Calculated properties

Compound  Space group  System  Theory  Remark  Result
Ru2BiO6  P-31m  +1% biaxial strain in the (0001) plane  GGA-PBEsol  -  energy relative to the unstrained cell 1.539 meV/atom; mean in-plane stress, positive in tension 2.086 GPa
Sb2InSn  P4/mmm  -2% biaxial strain in the (001) plane  r2SCAN meta-GGA  doubtful  energy relative to the unstrained cell 11.32 meV/atom